DFT results

ωB97X-D3(BJ) gives gaseous ZrCl4(thf) (name: tetrachloro(tetrahydrofuran)zirconium) a Hirshfeld charge on the Zr atom of 0.56 e, a least positive Hirshfeld charge on one Cl atom of -0.21 e, a most positive Hirshfeld charge on one Cl atom of -0.19 e and a Hirshfeld charge on the tetrahydrofuran ligand of 0.25 e.
r2SCAN+rVV10 predicts that a 6-atom Cu cluster on the β-Si₃N₄(101̄0) surface terminated by 4.5 NH₂ and 4.5 NH per nm² (lowest heaped or upright form) has a shortest Cu-Cu distance within the cluster of 2.26 Å, a shortest distance to a surface N atom of 1.98 Å, a net Bader charge on the cluster of -0.10 e, a net Hirshfeld spin moment on the cluster of 0.0 μB and an adhesion energy against the free cluster frozen in this shape (positive if bound) of 3.83 eV.
optB86b-vdW on r2SCAN geometries gives a Li substitutional on Ti (Li_Ti) in tetragonal N2 Ta1 Ti1 in No. 141 (an ordered alloy) (remark: not checked against measurements) a solution energy (against bulk Li and bulk Ti) of 0.46 eV.
CCSD(T)//ωB97X-D3(BJ) gives the N⁺ + CH₂C⁻ ion-pair channel of gas-phase CH₂CN under electron impact (parent molecule: cyanomethyl radical) (remark: not checked against measurements) a thermochemical threshold energy at 0 K of 20.31 eV.
B2GP-PLYP-D3(BJ)//ωB97X-D3(BJ) gives the gas-phase dissociative electron attachment e⁻ + Al(EtCp)Me2 → AlMe2⁻ + EtCp (remark: not checked against measurements) a thermochemical threshold energy at 0 K of 2.55 eV.
r2SCAN+rVV10 gives Ti,C-codoped wurtzite Al₀.₆₇Sc₀.₃₃N with 4.17% of the cation sites occupied by Ti and 4.17% of the anion sites by C (stress-free, one quasi-random Al30Sc16Ti2C2N46 cell) a mean Bader charge of Al of 2.49 e, a mean Bader charge of Sc of 1.88 e, a mean Bader charge of Ti of 1.94 e, a mean Bader charge of N of -2.26 e and a mean Bader charge of C of -2.40 e.
r2SCAN+rVV10 predicts that the etch reaction AlF3(s) + 2 THF(g) → AlF3(THF)2(g) of bulk AlF₃ crystal in R-3c has an overall reaction energy per atom removed of 0.80 eV.
CCSD(T)//ωB97X-D3(BJ) gives gaseous LaH(NHMe)2 (name: hydridobis(methylamido)lanthanum) (remark: not checked against measurements) a vertical ionization energy of 8.08 eV, an adiabatic ionization energy (the cation is rearranged) of 5.95 eV, a vertical electron affinity of 0.23 eV, an adiabatic electron affinity of 0.42 eV and an anion vertical detachment energy of 0.51 eV.
harmonic transition-state theory on rev-vdW-DF2 gives CH₂CHCH(ads) → CHCHCH(ads) + H(ads) on Ni-terminated δ-Ni₂Si(100) (axes b < a < c) (remark: this method missed its lab check on barriers) a log10 of the forward rate constant in s⁻¹ (200 °C) of 8.5, a log10 of the forward rate constant in s⁻¹ (300 °C) of 9.2, a log10 of the forward rate constant in s⁻¹ (400 °C) of 9.8 and a log10 of the backward rate constant in s⁻¹ (300 °C, per site at unit coverages) of 8.6.
PBEsol on rescaled r2SCAN geometries gives a free-standing (001) slab, 0.84 nm thick, of orthorhombic Ni1 Si1 in No. 62 (12 atomic layers, both faces Si-terminated and cut 0.59 Å above the next Ni layer, with 5.9 F atoms/nm² adsorbed in an ordered layer on the top face, 300 K, current along [100]) (remark: not checked against measurements) a ballistic conductance per width (Fermi level shifted by -0.2 eV) of 4.44 G₀/nm, a ballistic conductance per width (Fermi level shifted by -0.1 eV) of 4.86 G₀/nm, a ballistic conductance per width (Fermi level shifted by +0.1 eV) of 3.81 G₀/nm and a ballistic conductance per width (Fermi level shifted by +0.2 eV) of 4.13 G₀/nm.
ωB97M-V/C-PCM//B3LYP-D4 gives the aqueous cleavage of the Si-H bond of Si(OH)F2-H by F⁻ (3 further explicit waters, etchant at 1 mol/L, an alternative to the lowest path found, associative path) (remark: this method missed its lab check) a Gibbs energy barrier at 25 °C (largest rise from the reactants or any minimum reached first) of 106.8 kJ/mol.
HSE06 hybrid DFT predicts that Au on Mg's site in MgO in Fm-3m (in its lowest form at each charge) (remark: the supercell may bias an open shell's anisotropy; not checked against measurements) has a slope of the formation energy with tensile biaxial strain in the (001) plane (charge 0, minimum over orientations) of -199 meV/%, a slope of the formation energy with tensile biaxial strain in the (001) plane (charge 0, maximum over orientations) of -34 meV/%, a slope of the formation energy with tensile strain under uniaxial stress along [110] (charge 0, minimum over orientations) of -95 meV/% and a slope of the formation energy with tensile strain under uniaxial stress along [110] (charge 0, maximum over orientations) of -16 meV/%.
r2SCAN+rVV10 gives monoclinic ZrO₂, space group P21/c, with Ti substituted on 6.25% of the cation sublattice (clamped to the polar phase's (111) plane at +2% biaxial strain, in its own lowest orientation, one quasi-random Zr30Ti2O64 cell) a mean Born effective charge of Ti of 5.22 e, a mean Born effective charge of Zr of 5.35 e and a mean Born effective charge of O of -2.67 e.
r2SCAN meta-GGA predicts that F_O in amorphous In-Ga-Zn-O (In:Ga:Zn = 5:1:6) (at an O site originally bonded to Zn at 1.91 Å, Zn at 1.93 Å, Zn at 1.94 Å, Zn at 1.98 Å, Fermi level at the conduction band minimum, against ½F2 and ½O2) (remark: a learned potential made the glass; not checked against measurements; one site in one model; in a larger cell the conduction band may take its electrons) has a formation energy (charge -1) of 0.24 eV.
ωB97M-V//r2SCAN+rVV10 predicts that the Mo(C₆H₆)₂/amorphous SiO₂ adsorption system, dried surface with strained, exposed silicon and 1.4 free OH per nm² (coverage 0.69 per nm², intact) (remark: the same calculation in r2SCAN+rVV10 missed its lab check; one small patch, and a learned potential made the glass; the surface is metastable, as it has a lower form) has an adsorption energy (negative if bound) of -0.99 eV.
RPBE//r2SCAN+rVV10 predicts that the reaction La(PMe3)* + 3 Cl* → La vacancy + LaCl3(PMe3)(g) at a top La atom (originally bonded to 8 Cl) on LaCl3(10-10) (1.96 nm² cell) (remark: not checked against measurements) has a desorption energy of the etch product of 1.78 eV.
HSE06 on r2SCAN geometries predicts that an O atom (bonded to 2 In and 1 Zn; to 2 In and 2 Zn without the defect; 3.95 Å from the defect) at interstitial H (charge -1; as a hydroxyl; nearest metals In at 2.6 Å, In at 2.7 Å, In at 2.7 Å, Zn at 2.9 Å and Zn at 3.1 Å) in amorphous In-Zn oxide (In:Zn = 1:1) (remark: such values missed their lab check; a learned potential made the glass; metals trap two of the electrons, and in HSE06 such forms are almost never as stable as charge +1; includes a lasting rearrangement of the glass) has a quadrupole coupling C_Q of ¹⁷O of 2.62 MHz.
rev-vdW-DF2 predicts that the band of the Mo-Cl stretch of Cl bonded to Mo (mixed with the skeletal bend at Mo bonded to Cl and three O; one mode per cell) at the reacting site after the step O-H* + MoO2Cl2 → O-MoO2Cl* + HCl on OH/H-terminated Si(100)-(2×1) (one of each per dimer, all OH on the same side of the dimer row) (1.2 nm² cell) (remark: the product may have lower forms) has a mean length of the stretching bonds of 2.273 Å.
r2SCAN+rVV10 gives a C atom (bonded to 3 H and Si; one of 3 alike) of intact adsorbed SiMe3(OMe) on amorphous HfO₂ surface at a coverage of 6.7 OH per nm² (coverage 0.84 per nm²) (remark: one small patch, and a learned potential made the glass) a bond length C-H of 1.09 Å, a bond length C-Si of 1.86 Å and a height above the adsorbate-free surface's top heavy atom of 0.0 Å.
LAK ΔSCF on r2SCAN geometries predicts that a Ga atom (neighbours O at 1.82, 1.86 and 1.88 Å; H at 1.57 Å; nearest metal Zn at 3.04 Å; 1.57 Å from the defect) at interstitial H (charge -1; as H on metal; nearest metals Ga at 1.6 Å, Ga at 2.2 Å, Ga at 3.0 Å, Zn at 3.1 Å and Zn at 3.3 Å) in amorphous Ga-Zn-O with Ga:Zn = 1:1 (remark: not checked against measurements; a learned potential made the glass; usually not the lowest form at this charge; without the cell's charged background, about 0.2 eV higher per unit of positive charge) has a core-level Ga 2p binding-energy shift (relative to its element's mean in the defect-free film) of -0.26 eV.
optB88-vdW//r2SCAN+rVV10 gives the reaction Ru(EtCp)(NC4H4) → C11H12NRu* + H* (by C-H scission; Ru(EtCp)(NC4H4) = (ethylcyclopentadienyl)(pyrrolyl)ruthenium) on clean C54-TiSi₂(001) (1.57 nm² cell) (remark: r2SCAN+rVV10 missed its lab check on barriers; its electronic state is in doubt; the adsorbed molecule has a nearly broken bond; the slab has a lower form) an activation barrier (from the adsorbed state) of 1.00 eV.
r2SCAN meta-GGA gives an O atom (bonded to 2 In and 1 Zn; 3.04 Å from the defect) at interstitial H (charge -1; as H on metal; nearest metals Zn at 1.6 Å, In at 2.5 Å, Zn at 2.7 Å, Zn at 3.0 Å and In at 3.1 Å) in low-density a-InGaZnO₄ (ρ = 4.75 g/cm³) (remark: not checked against measurements; a learned potential made the glass; usually not the lowest form at this charge; includes a lasting rearrangement of the glass; without the cell's charged background, about 0.2 eV higher per unit of positive charge; with the core hole its sign may differ) an initial-state O 1s binding-energy shift (relative to its element's mean in the defect-free film) of 0.08 eV and an initial-state O 1s binding-energy shift (relative to the same atom without the defect) of 0.02 eV.
r2SCAN+rVV10 predicts that monoclinic (P21/c) HfO2 with Ca on 6.25% of the cation sites and compensating vacancies on 3.12% of the O sites (clamped to the polar phase's (001) plane at -2% biaxial strain, in its own lowest orientation, one quasi-random Hf30Ca2O62 cell) has a mean Born effective charge of Ca of 2.55 e, a mean Born effective charge of Hf of 5.08 e and a mean Born effective charge of O of -2.54 e.
r2SCAN+rVV10 predicts that tetrakis(dimethylamido)hafnium adsorbed on a full inhibitor layer of methanesulfonic acid (bound by MeSO3H → CH3SO3* + ½ H2; 5.4 per nm²) on clean (111) facet of Cu (1.48 nm² cell) (remark: not checked against measurements; the reference layer relaxed to a lower form) has a molecular adsorption energy (negative if bound) of -0.64 eV.
HSE06 on r2SCAN+rVV10 geometries predicts that AlN in the flat-layer P6_3/mmc-type hexagonal structure (planarity imposed), 16.7% of cation sites occupied by Y (clamped to the wurtzite phase's (0001) plane at -3% biaxial strain, one quasi-random Al40Y8N48 cell) (remark: not checked against measurements) has an energy relative to the wurtzite film of 553.9 meV per formula unit.
ωB97M-V/SMD//B3LYP-D4 gives the second transition state in the aqueous cleavage of the Si-N bond of Si(OH)2-NH in the ring Si(OH)2NH(SiH2NH)3 (a cluster model of silicon nitride) by H3PO4 (3 further explicit waters, etchant at 1 mol/L, associative path; at this point: Si-N breaks) a Si-N Wiberg bond order (bond to the leaving group) of 0.14, an intrinsic atomic orbital charge on the central Si of 1.85 e and an intrinsic atomic orbital charge on the leaving N of -1.00 e.
ωB97M-V/SMD//B3LYP-D4 predicts that the second transition state in the aqueous oxidation of the Ge-Ge bond of GeH2(OH)-GeH3 (a cluster model of germanium) by peracetic acid (3 further explicit waters, etchant at 1 mol/L, multistep oxidation; at this point: Ge-O forms, Ge-Ge breaks, O-O breaks and 4 H transfers) (remark: probably too high, as this functional overestimates saddles with a long O-O bond) has a Ge-Ge Wiberg bond order (bond to the leaving group) of 0.65, an intrinsic atomic orbital charge on the central Ge of 0.80 e and an intrinsic atomic orbital charge on the leaving Ge of 0.36 e.
r2SCAN on HSE06 geometries predicts that a Mn substitutional on In (Mn_In) in bixbyite In₂O₃ (charge 0, spin 2, on the In site with 6 O at a mean 2.19 Å, about C2 symmetry, nucleus: In with 6 O at 2.13 to 2.28 Å, 3.77 Å from the atom with the most spin, mean of 2 alike) has a quadrupole coupling eQVzz/h of ¹¹⁵In of 167 MHz and a net spin on the atom (in its Voronoi cell) of 0.003 electrons.
PBE0-D3(BJ)/SMD//B3LYP-D4 predicts that neutral Si–O bond hydrolysis in Si(OH)₃–OSiH₃ (SiO₂ cluster model) in water (2 further explicit waters, in pure water, an alternative to the lowest path found, associative path) (remark: this method missed its lab check) has a Gibbs energy barrier at 25 °C (largest rise from the reactants or any minimum reached first) of 91.3 kJ/mol.
DFT (PBEsol) gives anatase-phase TiO₂ with 2 Y substituted for Ti and 1 O atom removed in a cell of 12 formula units (lowest arrangement found, stress-free, space group P1, the ideal anatase cell's axes a ≤ b) (remark: the same calculation in PBEsol on the r2SCAN+rVV10 structure missed its lab check) an optical permittivity along a of 5.79, an optical permittivity along b of 5.24 and an optical permittivity along c of 5.33.
r2SCAN meta-GGA gives a Ga atom (bonded to 5 O; 3.18 Å from the defect) at interstitial H (charge +1; as a hydroxyl; nearest metals Ga at 2.4 Å, In at 2.6 Å, In at 2.6 Å, In at 2.9 Å and Ga at 3.2 Å) in amorphous indium gallium zinc oxide with an atomic ratio of In:Ga:Zn = 4:1:1 (remark: not checked against measurements; a learned potential made the glass; without the cell's charged background, about 0.2 eV higher per unit of positive charge; with the core hole its sign may differ) an initial-state Ga 1s binding-energy shift (relative to its element's mean in the defect-free film) of -0.24 eV and an initial-state Ga 1s binding-energy shift (relative to the same atom without the defect) of 0.06 eV.
r2SCAN meta-GGA predicts that a freestanding [110]-oriented nanowire, 0.49 nm in diameter, of tetragonal Al2 Cu1 in No. 140 (11 atoms per repeat, as Al7Cu4) (remark: this method missed its lab check on elements' work functions; partly reconstructed from the ideal cut) has a work function of 4.11 eV.